Computed values

ZrRu3Si2 (space group P6/mmm)
functional: r²SCAN
calculated energy band gap: 0.0 eV

BeHg3TeS3 (space group R3m)
functional: GW (G₀W₀@r2SCAN)
calculated energy band gap: 1.2 eV

HfZrRu2Sb2 (space group P-4m2)
functional: PBEsol+DMFT
calculated energy band gap: 0.0 eV

SrCu2Te2 (space group P-3m1)
functional: BEEF-vdW
calculated energy band gap: 0.8 eV

ZnZr3 (space group P63/mmc)
functional: HSE06
calculated energy band gap: 0.0 eV

wurtzite CdO (space group P63mc)
functional: HSE06
calculated energy band gap: 1.1 eV
measured: CdO (rocksalt, Fm-3m): band gap = 0.84 eV (300 K, indirect)

PtZn2In (space group I-4m2), same cell size and shape as PtAu2In
functional: GGA-PBEsol
calculated energy band gap: 0.0 eV

Sr2PtAl (space group R3m), -1% axial strain in the [11-20] direction
functional: rev-vdW-DF2
calculated energy band gap: 0.0 eV